Crystal & Space group & Case & Functional & Computed E_g [eV] \\
\hline
Hf3S4Te2 & C2/m, no. 12 & atomically thin sheet, 1-layer slab & SG4 & 0.0 \\
Ga2Al2P3As & Cmm2, no. 35 & - & HSEsol & 1.9 \\